Simulation summary

[rev-vdW-DF2//r2SCAN+rVV10] a-SiO₂ (4.1 OH/nm²), reaction O-H* + O-Mg(EtCp)* → (O)2Mg* + EtCpH (later ligand exchange; following O-H* + Mg(EtCp)2 → O-Mg(EtCp)* + EtCpH; the grafted Mg is bonded to one O and one OH of the surface), computational cell spanning 1.45 nm^2 (remark: r2SCAN+rVV10 missed its lab check on barriers; one patch of a glass that a learned potential made): activation energy measured from the first image of the path = 0.49 eV, reverse activation barrier Ea,r with respect to the adsorbed products = 0.44 eV, overall kinetic barrier (largest E_later − E_earlier over all pairs of states, counting desorption) = 1.96 eV
[ωB97M-V/C-PCM//B3LYP-D4] breaking of the germanium–oxygen bond of Ge(OH)F₂-OSiH₃, a cluster mimicking the oxide formed from SiGe, by the F⁻ ion in water, 3 extra explicit H2O, [etchant] = 1 M, associative pathway (remark: this method missed its lab check): Gibbs free energy change from the separated reactants to the fourth intermediate (an adduct) at 25 °C = -34.9 kJ/mol, ΔG of TS5 (Ge–O cleavage) vs. separated reactants at 25 °C = -26.7 kJ/mol, Gibbs free energy of the product complex relative to the separated reactants at 25 °C = -42.4 kJ/mol
[rev-vdW-DF2] MoOCl₄* dissociation to MoOCl₃* + Cl* on Cl/Mo(110) with an initial coverage of 8.0 Cl atoms/nm², periodic surface cell of 1.12 square nanometres (remark: this method puts whole depositions too far uphill; the layer rearranges into a higher form than its reference, and a lower one may exist; an adsorbed state may be short-lived): reaction energy relative to isolated adsorbed species, without coadsorbate interactions = -0.40 eV
[HSE06] Si vacancy near the Si₂N₂O/Si(001) interface, 0.9 Å into the Si from interface 1, at a site bonded to 2 N + 2 Si, Fermi level at the VBM of Si, against Si (remark: one site in one model; a nearby site is lower; a lower state of another sort isn't counted; includes a wider rearrangement of the stack; its rebonding leaves an atom further out short of a bond; not checked against measurements): formation energy, charge state +2 = 3.71 eV, formation energy, charge state -2 = 6.46 eV
[rev-vdW-DF2] reaction Hf(NH2)Cp2Cl* → HfCp2(NH)Cl* + H* on Hf/N-terminated HfN(100) (remark: this method puts whole depositions too far uphill): reaction energy relative to isolated adsorbed species, without coadsorbate interactions = 0.12 eV
[r²SCAN] β-gallium(III) oxide (C2/m), V_Ga-Hᵢ pair, Ga site in a shell of 4 O, mean radius 1.84 Å, charge states -1 and -2 with net moments of 1 μB and 0 μB respectively, the -1 state being metastable: ΔQ (-1/-2) = 2.07 amu^½ Å, ΔR_max between charge states -1 and -2 = 0.12 Å
[rev-vdW-DF2] an adatom of Si on free-standing monolayer MoSi2N4 (remark: such values missed their lab check): trap level Et − Ev (1+/0) = 0.43 eV, trap depth Ec − Et (1+/0) = 1.33 eV, absolute (+1/0) transition level (vacuum level = 0) = -5.15 eV, trap level Et − Ev (0/1-) = 1.83 eV, trap depth Ec − Et (0/1-) = -0.07 eV, absolute (0/-1) transition level (vacuum level = 0) = -3.75 eV
[RPBE//rev-vdW-DF2] bond scission of adsorbed SiHCl that gives SiCl* and H* on rhodium (100) (remark: not checked against measurements): reaction energy relative to isolated adsorbed species, without coadsorbate interactions = -1.44 eV
[RPBE-D3//r2SCAN+rVV10] Zr(NEtMe)4 adsorbed on bare rutile SnO2(110), coverage 0.58 per nm², intact (remark: not checked against measurements; the gap nearly closes, so it's sensitive to the cell and method; depends on the slab's thickness; at best metastable, as a reacted form is lower in r2SCAN+rVV10): energy of adsorption, negative when adsorption is favorable = -2.71 eV
[ωB97X-D3(BJ)] gaseous BH2OC(CF3)(CHC(CF3)(O)): molecular dipole moment = 2.41 D
[r²SCAN] Zn at the Ir(111)/3C-SiC(111) coincidence interface with Si-terminated SiC, one solute per 0.77 nm² of interface, lattice-matched at 4:3 surface cells with a 30° twist, mismatch strain of 1.9% and 1.9% taken up by SiC (remark: this method missed its lab check; an idealized interface, with no sites tried inside the SiC; the conductor would break within itself first; includes a transfer of charge that parted faces wouldn't have): Rice-Wang ΔW_sep per solute, solute retained on the cleaved SiC surface (< 0 embrittling) = 0.09 eV, change in work of separation per unit area, solute on the SiC fracture surface = 0.02 J/m²
[r²SCAN] ZrO₂:(V,N) in the polar Pca2₁ phase, 6.25% cation-site V and 3.12% anion-site N, zero pressure, single Zr₃₀V₂O₆₂N₂ SQS realization, lowest switching path found with all atoms free to move independently, 32 f.u. (remark: not checked against measurements): polarization reversal barrier = 18.1 meV per formula unit
[LAK on r2SCAN geometries] amorphous indium gallium zinc oxide with an atomic ratio of In:Ga:Zn = 1:4:1, O atom (bonded to 1 In, 1 Ga and 1 Zn; 2.52 Å from the defect) at an O vacancy (charge +2; the missing O was bonded to 2 In and 1 Ga; nearest metals In at 2.3 Å, Ga at 2.7 Å, In at 2.8 Å, Ga at 3.1 Å and Ga at 3.3 Å) (remark: such values missed their lab check; a learned potential made the glass; the sign means little, as η is near 1): ¹⁷O C_Q = 4.01 MHz
[ωB97M-V//ωB97X-D3(BJ)] gaseous SbH2(NiPr2), name: (diisopropylamido)dihydridoantimony (remark: the ion is at best metastable): cation relaxation energy (E_relaxed − E_neutral geometry) = -0.51 eV
[RPBE//rev-vdW-DF2] HfSi(210) surface reaction SiCl₂* → SiCl* + Cl* (Si-terminated slab, cell edges b < c < a) (remark: not checked against measurements): reaction energy relative to isolated adsorbed species, without coadsorbate interactions = -0.42 eV
[r2SCAN+rVV10 on rev-vdW-DF2 geometries] unfunctionalized NiAl(110), ordered monolayer of the carboxylic acid C7H6O2 (R-COOH → RCOO* + ½ H2, R = phenyl), molecules packed at 3.46 per nm², 2 to a cell (remark: this kind of calculation missed its lab check; such changes were mostly too negative): work-function modification Δϕ due to the coating = -2.08 eV
[PBEsol on r2SCAN geometries] NiSi (nickel monosilicide) (Pnma), point defect Cd_Si (remark: not checked against measurements): defect formation energy of dissolved Cd, chemical potentials fixed by bulk Cd and bulk Si = 1.75 eV
[rev-vdW-DF2] the reaction N2H4* → 2 NH2* on Ir(111) precovered with 1.2 (EtCp) per nm², 1.61 nm² cell (remark: this method missed its lab check on clean surfaces' barriers): activation barrier relative to the adsorbed reactant = 0.34 eV, reverse barrier height, Eb,rev, from products at infinite separation on the surface = 1.41 eV
[r2SCAN+rVV10] AlN(101̄0) slab whose top Al atoms each carry one NH₂ and whose top N atoms each carry one H, reaction N-AlMeCl* + NH2 → N-AlCl(NH2)* + Me (ligand's substitution by a radical; following N-H* + AlMe2Cl → N-AlMeCl* + CH4; the grafted Al is bonded to one N and one NH2 of the surface), computational cell spanning 0.93 nm^2 (remark: not checked against measurements; no other adsorption site was searched): energy of adsorption of the unreacted species (exothermic taken as negative) = -0.22 eV
[PBEsol on HSE06 geometries] GaAs (gallium(III) arsenide), O_As-Si_Ga pair, charge +1, spin 1/2, about C1 symmetry, nucleus: Ga with 4 As at 2.45 to 2.46 Å, 4.08 Å from the atom with the most spin (remark: this charge is never the stable one): Voronoi spin population of the atom = 0.022 electrons
[r2SCAN on r2SCAN+rVV10 geometries] bare (101̄0) β-Si₃N₄, intact adsorbed O3, surface coverage 0.76 nm⁻² (remark: a bond of the surface opens): ΔVL on adsorption with respect to the adsorbate-free substrate = 0.25 eV
[LDA on r2SCAN+rVV10 geometries] a free-standing (001) film of 6 cation layers cut from antipolar orthorhombic (Pbca) HfO2, indexed on a 10.0 × 5.2 × 5.0 Å cell, bare, doped with 2 Al for Hf and 1 O vacancy per 52 Å² cell, dopants in the middle layers (remark: not checked against measurements; the doped film is only metastable): solution energy relative to corundum and monoclinic HfO₂ = 1.451 eV per Al, magnitude of the doping-induced change in the vacuum-level step = 0.39 eV
[rev-vdW-DF2] CH₂CCHC(CH₂)O on the Al/Ru-terminated (110) surface of RuAl: total net Bader charge summed over the adsorbate atoms = -1.59 e, ΔWF on adsorption, 1.01 nm² per adsorbate = -0.42 eV, largest harmonic frequency of the adsorbed species = 3083 cm^-1
[r2SCAN+rVV10] surface site with coordination number 5 on α-AlF₃(011̄2), ligand transfer F* + SiBr4 → Br* + SiFBr3, which hands Br to a top Al atom (originally bonded to 5 F), in-plane supercell area: 1.92 nm2 (remark: the ligand ends on another atom): Br-Al distance in the product between the atoms that were meant to bond = 4.03 Å